MnBr3 in R-3c; r²SCAN+U+rVV10; maximum on-site magnetic moment: 4.17 μ_B; saturation magnetic polarisation Js: 0.45 T; abs(P(EF)): 100 %; min(E_non-FM) − EFM: 41 meV per magnetic atom
Nb2MoO7 in I-4m2; r2SCAN (remark: the magnetic order is undecided); maximum on-site magnetic moment: 1.08 μ_B; saturation magnetic polarisation Js: 0.17 T; abs(P(EF)): 63 %; min(E_non-FM) − EFM: 0.4 meV per magnetic atom
cubic perovskite BaPaO3; r2SCAN; maximum on-site magnetic moment: 0.73 μ_B; saturation magnetic polarisation Js: 0.00 T; min(E_non-FM) − EFM: -4 meV per magnetic atom
V3Fe3H in P4/mmm; r2SCAN; maximum on-site magnetic moment: 2.88 μ_B; saturation magnetic polarisation Js: 0.87 T; abs(P(EF)): 4 %; min(E_non-FM) − EFM: 136 meV per magnetic atom
Y2ScZrSb2 in P-4m2; r2SCAN; maximum on-site magnetic moment: 0.74 μ_B; saturation magnetic polarisation Js: 0.00 T; abs(P(EF)): 0.0 %; min(E_non-FM) − EFM: -14 meV per magnetic atom
ScTh2Te4 in C2/m; r²SCAN+rVV10; maximum on-site magnetic moment: 0.21 μ_B; saturation magnetic polarisation Js: 0.05 T; abs(P(EF)): 47 %; min(E_non-FM) − EFM: 14 meV per magnetic atom
NiCr2Se2S2 in Imma; r2SCAN; maximum on-site magnetic moment: 2.73 μ_B; saturation magnetic polarisation Js: 0.36 T; abs(P(EF)): 87 %
Ba2Cu2Hg in R-3m; r2SCAN; maximum on-site magnetic moment: 0.08 μ_B; saturation magnetic polarisation Js: 0.03 T; abs(P(EF)): 0.0 %